Simulation summary

Zn2Mg3O5 [No. 12], (010) plane strained biaxially by -1.5%; HSE06 (remark: without LO-TO splitting); highest zone-center phonon 594 cm-1
ZrLaSbO6 [No. 149]; mTASK; electron effective mass 0.82 m_e